{"compound": "CoRu", "space_group": "Pmma, No. 51", "system": "single molybdenum impurity atom", "method": "r²SCAN", "solution energy of Mo [eV]": -0.31, "Mo solution enthalpy at saturation [eV]": -0.03, "misfit volume of Mo [Å³]": 1.5}
{"compound": "SnGe3", "space_group": "P-4m2", "system": "dilute Mo solute", "method": "PBEsol", "solution energy of Mo [eV]": 2.70, "Mo solution enthalpy at saturation [eV]": 3.42, "misfit volume of Mo [Å³]": -11.1}
{"compound": "Hf3TiN", "space_group": "C2/m, No. 12", "system": "single molybdenum impurity atom", "method": "r²SCAN", "solution energy of Mo [eV]": 0.43, "Mo solution enthalpy at saturation [eV]": 0.66, "misfit volume of Mo [Å³]": -6.9}
{"compound": "YZrN2", "space_group": "R-3m, No. 166", "system": "single molybdenum impurity atom", "method": "r²SCAN", "solution energy of Mo [eV]": 0.75, "Mo solution enthalpy at saturation [eV]": 0.75, "misfit volume of Mo [Å³]": -4.3}
{"compound": "Nb3B2", "space_group": "P4/mbm, No. 127", "system": "single molybdenum impurity atom", "method": "r²SCAN", "solution energy of Mo [eV]": -0.21, "Mo solution enthalpy at saturation [eV]": -0.02, "misfit volume of Mo [Å³]": -2.4}
{"compound": "Ti3Si", "space_group": "P6_3/mmc, No. 194", "system": "single molybdenum impurity atom", "method": "r²SCAN", "solution energy of Mo [eV]": 0.27, "Mo solution enthalpy at saturation [eV]": 0.53, "misfit volume of Mo [Å³]": -1.0}